formula	space group	system	theory	remark	result
a 5-layer stack of MoS2 in AbA BcB CaC AbA BaB stacking	-	sites lettered from the bottom, anions in capitals	optB86b-vdW	not checked against measurements	Δz between the facing atomic planes of layers 1 and 2 (bottom layer = 1) 3.034 angstrom; Δz between the facing atomic planes of layers 2 and 3 (bottom layer = 1) 3.034 angstrom; Δz between the facing atomic planes of layers 3 and 4 (bottom layer = 1) 3.034 angstrom; Δz between the facing atomic planes of layers 4 and 5 (bottom layer = 1) 3.059 angstrom
a-InGaZnO4 model prepared by cooling at 270 K/ps	-	O atom (bonded to 3 Ga and 1 Zn; to 2 Ga and 1 Zn without the defect; 2.50 Å from the defect) at an O vacancy holding two H (charge 0; as two H on metals; the missing O was bonded to 2 In and 2 Ga; nearest metals Ga at 1.8 Å, In at 2.1 Å, Ga at 2.4 Å, In at 2.5 Å and In at 3.6 Å)	LAK on r2SCAN geometries	such values missed their lab check; a learned potential made the glass	oxygen-17 quadrupolar coupling C_Q 3.54 MHz
Al adatom on a freestanding 2H-WS2 monolayer	-	-	HSE06 hybrid DFT	-	stable charge state at midgap Fermi level 1 e; most positive stable charge state 1 e; stable charge state, min. 0.00 e
Ta3Sb	Pm-3n	r2SCAN structure	HSE06 hybrid DFT	-	Fermi velocity averaged over the Fermi surface 4.62 ×10⁵ m/s
SiFI2 on the Si-terminated (111) surface of C54-phase TiSi2	-	-	r2SCAN+rVV10//rev-vdW-DF2	the same calculation in rev-vdW-DF2 missed its lab check	formation energy (gas-phase reference states: HF, SiH4, HI, H2) -3.73 eV
isolated neutral B–S diatomic system	-	b = 0 trajectory on the lowest electronic state found, as a function of relative translational energy	scalar-relativistic ωB97M-V	not checked against measurements	closest-approach distance at 1 eV 1.213 angstrom; closest-approach distance at 3 eV 1.175 angstrom; closest-approach distance at 10 eV 1.081 angstrom; closest-approach distance at 30 eV 0.929 angstrom; closest-approach distance at 100 eV 0.679 angstrom; closest-approach distance at 300 eV 0.4604 angstrom
amorphous oxide of In and Zn in the atomic ratio 1:2	-	O atom (bonded to 1 In and 3 Zn; 3.92 Å from the defect) at an O vacancy (charge 0; the missing O was bonded to 2 In and 2 Zn; nearest metals In at 1.5 Å, Zn at 1.9 Å, In at 2.6 Å, Zn at 3.0 Å and Zn at 3.0 Å)	LAK on r2SCAN geometries	such values missed their lab check; a learned potential made the glass	oxygen-17 quadrupolar coupling C_Q -2.76 MHz
GaCl3/NiSi(010) adsorption system, bare substrate, Pnma axes with b < a and b < c	-	coverage 0.89 per nm², reacted: split into GaCl2 (on Ni and Si) and Cl (on Si), 1 Ga-Cl bond opened	vdW-DF2	not checked against measurements; the thin slab distorts; counts from the monomer, though the vapour can be largely dimers; the surface is metastable, as it has a lower form; other products may be lower	reactive adsorption energy E_ads vs. gas-phase adsorbate (more negative = stronger binding) -2.05 eV
alpha-Al2O3	No. 167	carbon-for-aluminum substitution complexed with a carbon-for-aluminum substitution (C_Al–C_Al), charge +2, Ci symmetry, local vibrational mode: the 2nd highest of 6, shared by the defect's C and C	r2SCAN meta-GGA	its lab check passed, but had no case like this	ν_harm 1490 cm⁻¹; ω_harm (both defect ¹²C → ¹³C) 1448 cm⁻¹
aqueous conversion of [Cu(HO2)3(H2O)]⁻ (square planar, doublet, ligand bound by 3 O, protonated at O ×3) to [Cu(HO2)3]⁻ (T-shaped, doublet, ligand bound by 3 O, protonated at O ×3)	-	balanced by liquid water; ligand, in any protonation state: peroxide	PBE0-D3(BJ)/SMD//B3LYP-D4 with no outer waters	not checked against measurements	standard Gibbs energy change at 25 °C 11.9 kJ mol⁻¹
amorphous oxide of In and Ga in the atomic ratio 3:1	-	In atom (bonded to 6 O at 2.07 to 2.35 Å), defect-free, melt-quenched sample 4	r2SCAN with semicore states	such values missed their lab check, which had only other elements; a learned potential made the glass	nuclear quadrupole interaction constant C_Q(¹¹⁵In) 76 MHz
product complex of the gas-phase ligand exchange ScCl3 + Al(N(CH3)2)3 → Sc(N(CH3)2)Cl2 + Al(N(CH3)2)2Cl	-	multiplicity: singlet	ωB97M-V//ωB97X-D3(BJ)	not checked against measurements	H_rel (298 K, separated reactants as zero) -255.1 kJ mol⁻¹
hydroxylated rutile SnO2(110), with 4.7 terminal OH and 4.7 bridging OH per nm², after replacing 4.7 OH per nm² by F	-	reaction OH(surface) + 1/2 F2(g) → F(surface) + 1/2 O2(g) + 1/2 H2(g), simulation cell with a 1.29 nm² cross-section parallel to the surface	rev-vdW-DF2//r2SCAN+rVV10	not checked against measurements; sensitive to the slab's thickness	mean energy of reaction for building up this coverage from zero -0.47 eV
Ru (10-10) surface, no adsorbates	-	etch step HBr(g) → Br (on 2 Ru) + H (on 3 Ru) (HBr breaking its H-Br bond), simulation cell with a 0.92 nm² cross-section parallel to the surface	r2SCAN+rVV10	not checked against measurements; its electronic state is in doubt; r2SCAN+rVV10's magnetism here may be an artefact	reaction energy from the separated reactants to the product -2.76 eV
amorphous indium gallium zinc oxide with an atomic ratio of In:Ga:Zn = 5:1:6	-	In atom (neighbours O at 2.04, 2.05, 2.06 and 2.07 Å; nearest metal Zn at 3.10 Å; 4.34 Å from the defect) at an O vacancy holding one H (charge 0; as H on metal; the missing O was bonded to 1 In and 3 Zn; nearest metals Zn at 1.9 Å, Zn at 2.0 Å, In at 2.2 Å, Zn at 2.2 Å and Zn at 3.1 Å)	HSE06 on r2SCAN geometries	not checked against measurements; a learned potential made the glass; it may ionize in a larger cell; this method's Ga and In couplings were 30 to 70% too small in two measured radicals; the isotropic part lacks core polarization; this form is never the stable one in HSE06	isotropic hyperfine parameter a for In-115 258 MHz; ¹¹⁵In HFCC (smallest-magnitude principal component) 254 MHz; principal ¹¹⁵In hyperfine coupling constant of intermediate magnitude 254 MHz; ¹¹⁵In hyperfine interaction along the principal axis of strongest coupling 265 MHz
zinc-blende InP	No. 216	interstitial hydrogen atom (H_i), M_tot = 1 μ_B at q = 0, M_tot = 0 μ_B at q = -1, metastable state at q = 0	DD-r2SCAN	one charge is never the lowest (negative U); from an extrapolated curve; such barriers missed their lab check, and real ones can be far lower	classical hole-capture energy barrier from the crossing of the configuration-coordinate curves, initial charge -1 0.02 eV
anatase (TiO2)	-	gold-for-titanium substitution (Au_Ti)	DD-RSH-CAM	this charge state isn't settled	nearest-neighbour Au–O distance, charge state +3 1.95 angstrom; off-center displacement of Au (charge state +3) 0.15 angstrom; nearest-neighbour Au–O distance, charge state +2 1.93 angstrom; off-center displacement of Au (charge state +2) 0.02 angstrom
BiScO3 perovskite	-	R3c symmetry, cell clamped at its zero-stress size and shape, pseudocubic a ≤ b ≤ c, single domain, T = 0 K	r2SCAN+rVV10 with PBEsol's Born charges and ε∞	not checked against measurements; the cell is polar, so this may be a frozen ferroelectric's response	static dielectric tensor component ε_aa 42.4; static κ along the b axis 42.4; static permittivity parallel to the c axis 42.8
ZnO in the NaCl (B1) structure containing 8.33% lithium and 8.33% gallium on the metal sites	-	zero pressure, one Zn40Li4Ga4O48 SQS	DFT-LDA	the same calculation in HSE06 missed its lab check	calculated band-gap energy (counting any defect levels) 1.30 eV
reaction TiF3(NH2)(g) → TiF2(NH2)(g) + F(g)	-	-	ωB97M-V//ωB97X-D3(BJ)	not checked against measurements	0 K bond dissociation energy 5.64 eV
amorphous Ga2O3	-	O atom (bonded to 3 Ga at 1.83 to 1.91 Å) (the higher in coupling of 2 such), defect-free, quenched sample 2	HSE06 on r2SCAN geometries	such values missed their lab check; a learned potential made the glass	oxygen-17 quadrupolar coupling C_Q 6.37 MHz
am-SiO2 with a surface OH concentration of 4.1 per nm²	-	B atom (bonded to 3 H, and to O of the surface) of intact adsorbed BH3, adsorbed at an areal density of 0.69/nm²	r2SCAN ΔSCF on r2SCAN+rVV10 geometries	not checked against measurements; one small patch, and a learned potential made the glass; the surface is metastable, as it has a lower form; at best metastable, as a reacted form is lower	B 1s chemical shift referenced to the boron atom bonded to 3 H in the free BH3 molecule -3.23 eV; initial-state part of BE(B 1s) − BE(1s of B bonded to 3 H in BH3 gas) -1.26 eV; screening term in ΔE_B(B 1s) relative to B bound to 3 H in BH3(g) -1.97 eV
organosilicate glass (SiCOH) with two methyl groups to three Si (modelled as Si27C18O45H54)	-	one CH4 molecule, at one cell's bottleneck, centred 1.98 Å from the nearest atom of the undisturbed glass, closest contact H to H 2.02 Å	transition-state theory on r2SCAN+rVV10	not checked against measurements; the glass is a bond-switching model; one of the path's saddles is unconfirmed, so the barrier may be too low; uncertain by an order of magnitude or more; a real film may be far more permeable	log10 of that cell's dilute-gas permeability in mol/(m s Pa) at 25 °C -15.1; log10 of that cell's dilute-gas permeability in mol/(m s Pa) at 200 °C -14.7; log10 of that cell's dilute-gas permeability in mol/(m s Pa) at 400 °C -14.3
amorphous In-Ga-Zn oxide (In:Ga:Zn = 1:1:4)	-	O atom (bonded to 1 Ga and 3 Zn; 2.84 Å from the defect) at an O vacancy (charge +2; the missing O was bonded to 1 In, 1 Ga and 2 Zn; nearest metals Ga at 2.0 Å, Zn at 2.1 Å, Zn at 2.6 Å, In at 2.7 Å and Zn at 3.2 Å)	r2SCAN meta-GGA	not checked against measurements; a learned potential made the glass; includes a lasting rearrangement of the glass; without the cell's charged background, about 0.2 eV higher per unit of positive charge; with the core hole its sign may differ	initial-state ΔBE(O 1s) vs. the O mean in the defect-free film 0.07 eV; initial-state chemical shift of the O 1s XPS binding energy from the same atom's defect-free value 0.03 eV